Calculated properties

AuInTe2 (space group Pccm), 2D slab, layer count 2 | HISS | E_vac − E_CBM 4.1 eV
TiCrCo2 (space group P4/mmm), neutral Ti vacancy, 32-atom cell | r²SCAN (remark: doubtful) | mean outward displacement of first-shell atoms from the defect site 0.023 Å | largest atomic shift in the host crystal 0.119 Å
BaMg2AgZn(1 0 0) surface (space group I4mm), 4.6 Å thick film | r2SCAN+SOC | computed bandgap 0.0 eV
BaSrSnTiO6 (space group F-43m) | PBEsol | direction-averaged optical dielectric constant 5.126 | zero-frequency electronic refractive index (directional average) 2.264 | birefringence (n_e − n_o) 0.000
LuPb2(1 0 0) surface (space group I4/mmm), 9.6 Å thick film | LDA (VWN) (remark: doubtful: it includes the strain energy of another functional's geometry) | specific surface energy 0.9 J/m^2
CuSe (space group Cmcm) | LDA | average DOS within approximately ±0.4 eV of the Fermi level 0.415 states/eV per atom
CrPd3Cu3(0001) surface (space group P63/m), 8.8 Å thick film | PBEsol (remark: not the ground state) | average DOS within approximately ±0.2 eV of the Fermi level 0.897 states/eV per atom | spin polarisation of the electronic states near the Fermi level 46.78 % | largest on-site spin moment 3.272 μ_B
InSn2Te4(1 1 0) surface (space group I-42d), 3.7 Å thick film | MS-PBEl | average DOS within approximately ±0.2 eV of the Fermi level 0.655 states/eV per atom
MgTe (space group R3m), Bi substituting for Te (site 1 of 3), 1 in 21 | PBEsol | energy of substitution 2.7 eV
W6Ag, slab cut parallel to the (110) plane, ~8 Å thick ({521} of the parent cubic lattice) | vdW-DF2 | work function Φ 4.4 eV
La2Co2Si (space group R-3m) | LDA | average DOS within approximately ±0.4 eV of the Fermi level 1.079 states/eV per atom
SnSSe (space group P2/m) | HSE06+D3 | computed smallest direct gap 1.816 eV
Pd2AsTe, (11-20) film, about 8 Å thick, with Se for the outermost Te | LDA (remark: doubtful) | average DOS within approximately ±0.2 eV of the Fermi level 0.457 states/eV per atom
InCuBi (space group F-43m) | r²SCAN (remark: doubtful) | average DOS within approximately ±0.4 eV of the Fermi level 0.504 states/eV per atom
Zn4SSe3(11-20) surface (space group P3m1), 9.8 Å thick film | HISS | ionization energy 6.8 eV
In5GaSe3S3 (space group P3m1), tellurium substituting for selenium (Te_{Se}) (site 3 of 3), 16.7% Te-doped | HSE06+D3 | cell parameter a 3.924 Å | c 25.19 Å | mean dopant-site bond length (CN = 3) 2.760 Å | relative change in volume per atom 1.297 %